DFT results

- Y2GaSi (P21/m): DFT (r2SCAN) elastic constant C46 12.7 GPa
- TaPt3 (P21/m): DFT (r2SCAN) elastic constant C11 451 GPa, elastic constant C12 196 GPa, elastic constant C13 205 GPa, elastic constant C22 481 GPa, elastic constant C23 182 GPa, elastic constant C33 465 GPa
- SnNiOS (#2): DFT (r2SCAN) elastic constant C44 22.8 GPa, elastic constant C55 39.5 GPa, elastic constant C66 34.6 GPa, elastic constant C14 -12.1 GPa, elastic constant C15 -8.1 GPa, elastic constant C16 -1.3 GPa
- TiCrYO5 (#55): r2SCAN+U elastic constant C11 204 GPa, elastic constant C12 122 GPa, elastic constant C13 138 GPa, elastic constant C22 350 GPa, elastic constant C23 115 GPa, elastic constant C33 318 GPa